Computed values

Formula & Symmetry & System & Theory & Remark & Result \\
\hline
MgHgSeTe & R3m & (11-20) surface, 4.4 Å film & r²SCAN & - & mean distance to the closest neighbouring atom 2.595 Å; film thickness measured between the outermost atomic centers 3.095 Å; shortest nearest-neighbor distance 2.491 Å \\
rock-salt sodium bromide & - & (001) surface plane, 6.0 Å thick film & GGA-PBE & doubtful & mean distance to the closest neighbouring atom 2.955 Å; shortest nearest-neighbor distance 2.955 Å \\
trigonal intermetallic NiZnGa2 & #164 & (10-10) surface plane, 13.3 Å thick film & GGA-PBEsol & - & mean distance to the closest neighbouring atom 2.365 Å; film thickness measured between the outermost atomic centers 11.36 Å; shortest nearest-neighbor distance 2.297 Å \\
W2SSe3 & C2/m & sheet, 2 layers & r2SCAN+D3(BJ) & - & mean distance to the closest neighbouring atom 2.468 Å; thickness between the outermost atoms 9.808 Å; average layer-to-layer distance 6.462 Å \\
rhombohedral Bi2SSeTe & #160 & 2D sheet, 3-layer slab & PBE+D3(BJ) & - & mean distance to the closest neighbouring atom 2.942 Å; thickness between the outermost atoms 26.11 Å; average layer-to-layer distance 9.587 Å \\
monoclinic cesium potassium rubidium sulfide (Cs2KRbS6) & #8 & (010) surface plane, 7.6 Å thick film & GGA-PBEsol & - & mean distance to the closest neighbouring atom 2.537 Å; film thickness measured between the outermost atomic centers 6.859 Å; shortest nearest-neighbor distance 2.058 Å \\
WCSe & Pmn21 & sheet, 1 layer & PBE+D3(BJ) & - & mean distance to the closest neighbouring atom 2.031 Å; thickness between the outermost atoms 4.633 Å; lattice constant a 3.091 Å; lattice constant b 4.333 Å \\
rutile VO2 & P42/mnm & (100) surface, 4.5 Å film & GGA-PBEsol & - & mean distance to the closest neighbouring atom 1.788 Å; film thickness measured between the outermost atomic centers 4.140 Å; shortest nearest-neighbor distance 1.786 Å \\
monoclinic silver copper sulfide (AgCuS2) & #14 & (010) surface plane, 4.8 Å thick film & GGA-PBE & - & mean distance to the closest neighbouring atom 2.251 Å; film thickness measured between the outermost atomic centers 3.652 Å; shortest nearest-neighbor distance 2.198 Å \\
Heusler Co2MnSb & #225 & (110) surface plane, 6.3 Å thick film & GGA-PBEsol & - & mean distance to the closest neighbouring atom 2.463 Å; film thickness measured between the outermost atomic centers 4.568 Å; shortest nearest-neighbor distance 2.365 Å \\
ilmenite nickel titanate & #148 & (0001) surface plane, 18.1 Å thick film & GGA-PBEsol & - & mean distance to the closest neighbouring atom 1.890 Å; film thickness measured between the outermost atomic centers 15.96 Å; shortest nearest-neighbor distance 1.790 Å \\
monoclinic ordered PtGe0.5Si0.5 & #11 & (010) surface plane, 5.5 Å thick film & GGA-PBEsol & - & mean distance to the closest neighbouring atom 2.403 Å; film thickness measured between the outermost atomic centers 3.873 Å; shortest nearest-neighbor distance 2.353 Å \\